First-principles data

* orthorhombic Ba1 Mg1 Sn1 [Pnma, orthorhombic]: r²SCAN calculated electronic band gap 0.20 eV
* triclinic Ir1 La1 O5 [P-1, triclinic]: r²SCAN avg. Bader charge (La) 2.25 e, avg. Bader charge (Ir) 2.46 e, avg. Bader charge (O) -0.94 e